Simulation summary

formula, case, theory, remark, result
"RuCp2 adsorbed on Ge(100)-(2×1), with one Cl on each dimer atom", "non-dissociative adsorption, θ = 0.78 nm⁻²", HSE06-D3//r²SCAN+rVV10, "not checked against measurements; the gap nearly closes, so it's sensitive to the cell and method", "adsorption energy, defined as E(adsorbate/surface) − E(surface) − E(free adsorbate) -0.56 eV"
TaBr5 adsorbate on a hydroxylated α-Al2O3(0001) surface with a bridging OH coverage of 15.3 per nm², "non-dissociative adsorption, θ = 0.73 nm⁻²", ωB97M-V//r²SCAN+rVV10, "not checked against measurements; at best metastable, as a reacted form is lower in r2SCAN+rVV10; a bond of the surface opens", "adsorption energy, defined as E(adsorbate/surface) − E(surface) − E(free adsorbate) -1.30 eV"
TiI4 adsorbed on the Cl-precovered Si-terminated C54-TiSi2(111) surface (10.3 Cl/nm²), simulation cell of 1.36 nm² in the surface plane, r²SCAN+rVV10//rev-vdW-DF2, the same calculation in rev-vdW-DF2 missed its lab check on clean surfaces; the surface itself rearranges; the layer rearranges into a lower form than its reference; it may split as it lands; the layer has a lower arrangement that the search missed; may include a further rebuilding of the surface, energy of adsorption (negative = exothermic) -0.61 eV
atomic Cl adsorbed on α-quartz SiO2(10-10) with 7.6 vicinal silanols per nm², adsorbate loading of 0.76 per nm², rev-vdW-DF2//r²SCAN+rVV10, the same calculation in r2SCAN+rVV10 missed its lab check, "adsorption energy, defined as E(adsorbate/surface) − E(surface) − E(free adsorbate) -0.52 eV; adsorption energy relative to ½ Cl2 0.89 eV"
"atomic N adsorbed on fluorinated rutile TiO2(110), with 5.2 terminal F and 5.2 bridging F per nm²", adsorbate loading of 0.87 per nm², HSE06-D3//r²SCAN+rVV10, "not checked against measurements; depends on the slab's thickness; the surface is metastable, as it has a lower form", "adsorption energy, defined as E(adsorbate/surface) − E(surface) − E(free adsorbate) -0.38 eV; adsorption energy relative to ½ N2 4.53 eV"
Mo(N(CH3)2)4 adsorbed on Mo(110) precovered with 11.4 O per nm², simulation cell of 1.75 nm² in the surface plane, optB88-vdW//rev-vdW-DF2, "the same calculation in rev-vdW-DF2 missed its lab check on clean surfaces; includes a transfer of charge that depends on the cell, and is probably overstated; an adsorbed state may be short-lived; it may split as it lands; the layer has a lower arrangement that the search missed", energy of adsorption (negative = exothermic) -2.50 eV
"EtOH adsorbed on hydroxylated monoclinic HfO2(-111), with 2.3 terminal OH and 2.3 bridging OH per nm²", "non-dissociative adsorption, θ = 0.76 nm⁻²", ωB97M-V//r²SCAN+rVV10, not checked against measurements, "adsorption energy, defined as E(adsorbate/surface) − E(surface) − E(free adsorbate) -1.51 eV"
"RuCpEt(CO)2 adsorbed on Ru(0001), with a quarter layer of O in hcp hollows (2×2)", "non-dissociative adsorption, θ = 0.99 nm⁻²", rev-vdW-DF2, "not checked against measurements; at best metastable, as a reacted form is lower in r2SCAN+rVV10", "adsorption energy, defined as E(adsorbate/surface) − E(surface) − E(free adsorbate) -2.34 eV"